crystal  case  theory  AlF restoring force (t = 223.54 fs) [eV/Å]
initially bare Al(111), then modified (added F: 3.6 per nm²)  recoil ejection of AlF from the surface, kick along the outward normal to the group AlF as a whole, which has 3 Al-Al and 2 Al-F bonds to the surface and whose Al lies 1.57 Å below the highest atom, 0.83 nm² cell at 0 K, one trajectory after a recoil of 5.645 eV  r²SCAN molecular dynamics  0.05